Calculated properties

DFT-r2SCAN gives AlCuRu2Sc4 (R-3m, no. 166) a magnitude of the Al quadrupole coupling constant of 0.752 MHz and a maximum aluminum nuclear quadrupole resonance (NQR) frequency of 0.226 MHz.